## rhombohedral Ba$_3$Ta$_2$O$_8$ in R$\bar{3}$m, rhombohedral, tantalum-site tungsten, site fraction 1/4
HSE06 results
computed largest energy gap near the Fermi level: 5.344 eV
computed E$_{gap}$ (HOMO-LUMO): 0.000 eV
cell spin magnetic moment: 1 Bohr magnetons
highest spin moment of any atom: 0.690 Bohr magnetons

## WMo$_2$Se$_6$, neutral antisite selenium on the molybdenum sublattice (site 1 of 2) in a sheet, 27-atom supercell
HSE06 results
computed largest energy gap near the Fermi level: 0.710 eV
computed E$_{gap}$ (HOMO-LUMO): 0.348 eV

## tetragonal RhPd$_4$Ni$_4$ in I4/mmm, tetragonal
r2SCAN+rVV10 results
computed VBM–CBM gap: 0.00 eV

## cubic ZrMnZn$_4$ in F$\bar{4}$3m, cubic
r2SCAN results
elastic Debye temperature θ$_D$: 386.6 K

## orthorhombic V$_4$C$_2$Si in Cmcm, orthorhombic, silicon-site germanium, site fraction 1/6
HSE06 results
average DOS within approximately ±0.4 eV of the Fermi level: 0.410 states/eV per atom

## rhombohedral BaHfAs$_2$(11$\bar{2}$0) in R$\bar{3}$m, rhombohedral, 10.0 Å thick film
r2SCAN results
workfunction: 3.33 eV

## triclinic Nb$_4$Pt$_5$Ge$_5$ in P1, triclinic, neutral oxygen in an interstitial position, 28-atom cell, chemical potentials of the pure elements
PBEsol results
remark: doubtful: it relaxed to a cell whose proportions differ from the given one's by over 8%
E$_f$: -1.43 eV

## tetragonal Co$_2$NiCu(1 0 0) in I$\bar{4}$m2, tetragonal, 3.5 Å thick film
HSE12s results
remark: doubtful: the run may have ended in a false, metastable or unconverged electronic or spin state
workfunction: 4.21 eV

## tetragonal ordered Sr$_{0.8}$Ca$_{0.2}$Te in I4/mmm, tetragonal, neutral tellurium vacancy defect (next to 6 Sr), 30-atom cell, chemical potentials of the pure elements
PBEsol results
E$_f$: 4.06 eV

## monoclinic Na$_2$CrF$_4$ in P2$_1$/c, monoclinic, fluorine-site oxygen (3-fold site), site fraction 1/16
N12 results
cell spin magnetic moment: 15 Bohr magnetons
highest spin moment of any atom: 3.644 Bohr magnetons

## Cd3Zn2Se2Te3 in Cm, Hg substituting for Cd (next to 4 Se), 1 in 9
PBEsol results
computed largest energy gap near the Fermi level: 0.210 eV
computed E$_{gap}$ (HOMO-LUMO): 0.210 eV

## tetragonal Mg$_4$Ag$_3$ in I4/mmm, tetragonal
MS-PBEl results
average DOS within approximately ±0.2 eV of the Fermi level: 0.266 states/eV per atom

## orthorhombic Ti$_4$Nb$_3$Pd in Pmmm, orthorhombic, neutral antisite titanium on the niobium sublattice (8-fold site), 32-atom cell, chemical potentials of the pure elements
PET-MAD-S 1.6 (machine-learned potential) results
E$_f$: -0.01 eV

## Ba4Ti3O10 in Fmm2, H substituting for O (site 2 of 4), 1 in 20
r2SCAN+rVV10 results
remark: doubtful: it includes the strain energy of another functional's geometry
substitutional energy: 4.54 eV

## tetragonal LaInOSe$_2$(1 0 0) in P4/nmm, tetragonal, 8.2 Å thick film
LDA results
CBM depth below vacuum: 3.56 eV

## LaY4Se5 in R-3m
r2SCAN+D3(BJ) results
average DOS within approximately ±0.2 eV of the Fermi level: 0.505 states/eV per atom

## rhombohedral TlCrC$_2$O$_6$ in R$\bar{3}$, rhombohedral
r2SCAN results
a-axis length: 4.775 Å
c lattice constant: 19.28 Å

## LaSe2 in C2/m, As substituting for Se (next to 4 La and 1 Se), 1 in 16
r2SCAN results
cell spin magnetic moment: 1 Bohr magnetons
highest spin moment of any atom: 0.300 Bohr magnetons

## Sc$_4$Co$_2$Au, (0001)-oriented film, thickness ≈ 14 Å, indices referred to the ordered cell, Zr substituted for the outermost Sc
HSE06 results
computed VBM–CBM gap: 0.00 eV

## tetragonal SrNbIr in P4/nmm, tetragonal, niobium-site zirconium, site fraction 1/8
vdW-DF-cx results
average DOS within approximately ±0.4 eV of the Fermi level: 0.827 states/eV per atom

## ZrPtSi in P31m
BEEF-vdW results
computed E$_{gap}$ (HOMO-LUMO): 0.000 eV

## Pb3Cd3S5Se in P1, neutral Se interstitial, 24-atom cell
DD-r2SCANH results
computed largest energy gap near the Fermi level: 1.645 eV
computed E$_{gap}$ (HOMO-LUMO): 1.645 eV

## AlOCl in Pca21
HSE06+D3 results
computed smallest valence-to-conduction band gap at the same k-point: 5.689 eV
harmonic mean of the directional hole effective masses: 1.678 m₀

## triclinic Cd$_2$SnSe$_2$S$_2$ in P1, triclinic
PBEsol results
harmonic mean of the directional hole effective masses: 0.256 m₀
ΔH$_{mix}$ relative to Cd$_2$SnSe$_4$ (I$\bar{4}$) and Cd$_2$SnS$_4$ (I$\bar{4}$): 0.862 meV/atom

## tetragonal SnS$_2$ in I4$_1$/amd, tetragonal, sulfur-site germanium, site fraction 1/16
vdW-DF-cx results
remark: doubtful: it includes the strain energy of another functional's geometry
substitutional energy: 2.64 eV

## Al8GaInAs8Sb2 in No. 6
HSE06 results
mean In–neighbor distance (4 nearest neighbors): 2.605 Å
mean Ga–neighbor distance (4 nearest neighbors): 2.471 Å

## Ruddlesden-Popper Sr$_2$TiO$_4$ in I4/mmm, tetragonal, titanium-site cobalt, site fraction 1/5
HSE06 results
computed E$_{gap}$ (HOMO-LUMO): 2.317 eV
cell spin magnetic moment: 1 Bohr magnetons
highest spin moment of any atom: 1.017 Bohr magnetons

## GdBiO4 in P21/c, (001) surface, 11.6 Å film
PBEsol results
highest spin moment of any atom: 6.846 Bohr magnetons

## Ca2Pt4ZnSi3 in P-4m2
HSE03 results
average DOS within approximately ±0.4 eV of the Fermi level: 0.446 states/eV per atom

## Zr8Au in I4/mmm, (100) surface, 14.3 Å film
r2SCAN+SOC results
workfunction: 3.41 eV

## Ag2HgGeSSe3 in Cm, (010) surface, 12.4 Å film
MS-B86bl results
E$_{vac}$ − E$_{VBM}$: 5.75 eV

## A15 V$_3$Au, gold-site sodium, site fraction 1/8
r2SCAN results
average DOS within approximately ±0.4 eV of the Fermi level: 1.317 states/eV per atom